DFT results

Formula & System & Theory & Remark & Result \\
\hline
pristine Cu(100) & surface Cu atom (bonded to 8 Cu, and to Cl of the adsorbate; 0.1 Å above the adsorbate-free surface's top heavy atom) beside intact adsorbed MoO2Cl2, θ = 0.99 nm⁻² & PBEsol ΔSCF on r2SCAN+rVV10 geometries & its lab check passed, but had no case like this; at best metastable, as a reacted form is lower & core-level Cu 2p3/2 binding energy (from the Fermi level, calibrated to one measured line) 932.50 eV; core-level Cu 2p3/2 binding-energy shift (relative to the substrate's own line) -0.31 eV \\
bare Cu2O(111) & surface Cu atom (bonded to O, and to O of the adsorbate; 0.6 Å below the adsorbate-free surface's top heavy atom) beside reacted CF3COOH (split into C2F3O2 (on Cu) and H (on O)), coverage 0.81 per nm² & r2SCAN ΔSCF on r2SCAN+rVV10 geometries & its lab check passed, but had no case like this; another termination may be more stable; the surface is metastable, as it has a lower form; includes a rearrangement of the slab; its calibration, in a metal, may not carry over; other products may be lower; less sure for a transition metal in a compound & core-level Cu 2p3/2 binding energy (from the vacuum level of the adsorbate-free surface, calibrated to one measured line) 937.59 eV \\